Compound; Symmetry; Case; Functional; Remark; Effective mass of electrons [m0]
PbSiCl6; C2, monoclinic; uniaxial strain ε = -2.4% along [100]; RPBE+D3; -; 1.77
SnGeC14; Imm2, orthorhombic; -; GFN1-xTB (tight binding); -; 0.74
Pb2LaVO6 (lead lanthanum vanadium oxide); Pmm2, orthorhombic; -; DFT-PBE; doubtful; 1.88
KYHf2O6 (potassium yttrium hafnium oxide); P4/mmm, tetragonal; -; DFT-PBE; -; 0.50
CdInAlO4 (cadmium indium aluminum oxide); Imma, orthorhombic; +2.4% (001) biaxial strain; DFT-PBE; -; 0.20
Sn2HfZrO6 (tin hafnium zirconium oxide); P4/mmm, tetragonal; -; vdW-DF-cx; doubtful; 0.25
MgZn4S5; R3m; +1.5% biaxial strain in the (0001) plane; PBE+D4; -; 0.18
HfSnSi2O8; I-4m2, tetragonal; -; DFT-PBE; -; 0.41
Ba2TiSnO6 (barium titanium tin oxide); P4/mmm, tetragonal; -2% (110) biaxial strain; SCAN; doubtful; 1.70
zircon-type LuVO4; I41/amd, tetragonal; uniaxial strain ε = +4.5% along [001]; DFT-r2SCAN; -; 1.20
LiSbS2; R-3m, rhombohedral; -; DFT-PBEsol; -; 0.27
LaHf2TaO8 (lanthanum hafnium tantalum oxide); I-4, tetragonal; with the lattice vectors of LuHf2TaO8; SCAN; doubtful; 1.90